Calculated properties

orthorhombic Lu2FeB6 (Pbam) | r2SCAN | shear modulus G 202 GPa | Young's modulus 460 GPa | Poisson's coefficient ν 0.14 | theoretical density 8.99 g/cm^3 | bulk modulus B 211 GPa | universal anisotropy index A^U 0.09
rhombohedral Nb2W3Mo2 (R-3m) | r2SCAN | shear modulus G 116 GPa | Young's modulus 303 GPa | Poisson's coefficient ν 0.31 | theoretical density 13.5 g/cm^3 | bulk modulus B 265 GPa | universal anisotropy index A^U 0.26